{"compound": "YAl", "system": "(001) film, about 11 Å thick, with In for the outermost Al", "method": "HISS", "near-Fermi-level density of states (DOS, window half-width ≈ 0.2 eV) [states/eV per atom]": 0.590}